crystal  space group  case  method  remark  strain-induced change in total energy [meV atom⁻¹]
Ni<sub>2</sub>GeS<sub>4</sub>  Fd-3m, no. 227  (001) plane strained biaxially by +3%  vdW-DF3-opt1  doubtful  5.397